compound	case	method	remark	adsorption energy ΔE_ads of the unreacted species (more negative = more strongly bound) [eV]	ΣE(isolated products) − ΣE(isolated reactants) [eV]	reaction energy from separated reactants to adsorbed products [eV]	desorption energy of the gas-phase product [eV]
(101)-oriented α-cristobalite SiO2 with 4.9 single surface silanol groups per square nanometer	etch step (*O)SiCl3 + HCl(g) → *OH + SiCl4(g) (HCl breaking the last Si-O back bond; once the site has reacted with 2 HCl), 1.63 nm² slab model	r2SCAN+rVV10	not checked against measurements	-0.50	0.47	0.09	0.38